- ZrSiO4 (space group No. 216), on the lattice of GeSiO4: PW91 CBM effective mass 0.65 m_e
- Ge2SnN4 (space group No. 6): GGA-PBEsol CBM effective mass 0.19 m_e